Simulation summary

Crystal  Space group  Case  Method  Remark  Result
α-Al2O3  R-3c  interstitial O, charge -1, spin 1/2, about C2 symmetry, nucleus: Al with 6 O at 1.86 to 2.03 Å, 2.48 Å from the atom with the most spin, mean of 2 alike  PBEsol on HSE06 geometries  this charge is never the stable one; the isotropic part lacks core polarization  ²⁷Al Fermi contact coupling A_iso -4.16 MHz; ²⁷Al dipolar hyperfine coupling b (A∥ = a_iso + 2b) 0.87 MHz
polar o-Hf0.5Zr0.5O2 with 6.25% of the cations replaced by Sm and 1.56% of the O sites left vacant as compensation  -  zero stress, single Hf15Zr15Sm2O63 SQS cell, homogeneous polarization switching with polar and spacer layers interchanged  PBEsol  not checked against measurements  barrier height for polarization switching 46.3 meV per formula unit; ΔE(reversed − initial), same dopant site occupancy 20.0 meV per formula unit; Ps = ΔP/2 along the c axis 48.3 μC cm⁻²
interstitial N at the coincidence interface of RuAl(110) with Si-terminated 3C-SiC(111)  -  lowest-energy interstitial site, 1 solute per 1.64 nm², 13:20 surface-cell coincidence, twist 16.1°, SiC strain 0.8% and -1.3%  r2SCAN  not checked against measurements; an idealized interface, with no sites tried inside the SiC  ΔE_seg (bulk interstitial reference in RuAl, negative = segregation favored) -1.43 eV
the gas-phase insertion PtCl2(CO)2 + SiF2 → Pt(SiClF2)Cl(CO)2  -  -  ωB97X-D3(BJ)  -  entropy of reaction at 298 K and 1 bar -159.8 J/(mol K); zero-point energy correction to the reaction enthalpy 7.0 kJ mol⁻¹
am-InGaZnO4  -  Ga atom (bonded to 4 O and 1 H; to 5 O without the defect; 1.82 Å from the defect) at an O vacancy holding two H (charge 0; as two H on metals; the missing O was bonded to 1 In and 2 Ga; nearest metals Ga at 2.0 Å, Ga at 2.0 Å, In at 2.4 Å, Zn at 2.9 Å and Zn at 3.0 Å)  HSE06 on r2SCAN geometries  such values missed their lab check; a learned potential made the glass  NQCC C_Q for Ga-71 16.7 MHz
reaction (EtCp)* → cyclo[C(CHCH3)CHCHCHCH]* + H* on Al/Ir-terminated IrAl(110)  -  -  optB88-vdW//rev-vdW-DF2  not checked against measurements  ΔEr (each adsorbed species calculated separately) -0.30 eV
HF adsorbed on a free monolayer of MoS2  -  coverage 0.72 per nm², intact  ωB97M-V//r2SCAN+rVV10  not checked against measurements  ΔE_ads (negative means binding) -0.13 eV
Ti at the Σ17 (530)/[001] STGB of body-centered cubic Mo  -  0.87 nm² per solute atom  PBEsol  the same calculation in r2SCAN missed its lab check  E_seg at the most favorable segregation site, relative to a substitutional site in bulk Mo (negative if bound) 0.11 eV
gas-phase dissociation GeF4(py)⁺ (in loosely held pieces) → GeF3(py)⁺ + F  -  py: pyridine  ωB97M-V//ωB97X-D3(BJ)  not checked against measurements  0 K dissociation energy 1.65 eV
amorphous oxide with a metal composition of In:Ga:Zn = 3:1:2  -  O atom (bonded to 3 In and 1 Zn; 3.61 Å from the defect) at an O vacancy holding one H (charge +1; as H on metal; the missing O was bonded to 2 In and 2 Zn; nearest metals Zn at 1.9 Å, In at 2.1 Å, In at 2.9 Å, Zn at 3.1 Å and Ga at 3.1 Å)  r2SCAN  such values missed their lab check; a learned potential made the glass  ¹⁷O C_Q -1.97 MHz; asymmetry ηQ of the quadrupole coupling tensor 0.47
one adsorbed Ni atom on an Al(111) substrate  -  -  r2SCAN+rVV10  this method missed its lab check on metal adatoms  ΔE_ads from the free atom (negative = exothermic) -3.861 eV
Ru(CH3)Cl(CO)3 on the (0001) surface of ruthenium  -  -  rev-vdW-DF2  -  net atoms-in-molecules (AIM) charge of the adsorbate -1.05 e; adsorbate-induced work function change, one adsorbate per 1.02 nm² 0.42 eV; wavenumber of the stiffest harmonic adsorbate mode 3068 cm^-1
gaseous ReCl  -  name: rhenium monochloride  binary-encounter-Bethe (BEB) theory on Hartree-Fock orbitals with an ωB97M-V threshold  not checked against measurements; its ionization threshold is unsure; Hartree-Fock's electronic state may differ from DFT's; a ground state's spin is unsure  total electron ionization cross section at 10 eV 0.366 Å²; total electron ionization cross section at 12 eV 0.859 Å²; total electron ionization cross section at 15 eV 2.04 Å²; total electron ionization cross section at 20 eV 4.17 Å²; total electron ionization cross section at 30 eV 6.61 Å²; total electron ionization cross section at 50 eV 8.24 Å²
D019 MoRh3  -  J ⟂ [-12-10] within the (10-11) surface plane, single crystal, Fuchs-Sondheimer-type diffuse surfaces with p = 0  r2SCAN + a Boltzmann size-effect model  not checked against measurements; its bulk resistivity comes from a calculation that missed its lab check  295 K resistivity of a 5 nm-thick film 32.6 μΩ-cm; 295 K resistivity of a 10 nm-thick film 26.0 μΩ-cm; 295 K resistivity of a 20 nm-thick film 22.6 μΩ-cm
4H-SiC  -  defect pair of interstitial carbon and a hydrogen interstitial (C_i–H_i), 4H polytype, charge 0, Cs symmetry, local vibrational mode: the 4th highest of 7, a bend or wag of H across its bond to C  r2SCAN  -  harmonic frequency ω 1170 cm^-1; harmonic frequency with ¹³C substituted for ¹²C at the defect C atom 1166 cm^-1
isolated neutral He–Li atom pair  -  lowest electronic state found, relative to the separated-atom limit  scalar-relativistic MP2  not checked against measurements  E_int at R = 0.6 Å 22.72 eV; E_int at R = 0.7 Å 14.01 eV; E_int at R = 0.8 Å 8.659 eV; E_int at R = 0.9 Å 5.382 eV; E_int at R = 1 Å 3.380 eV; E_int at R = 1.1 Å 2.161 eV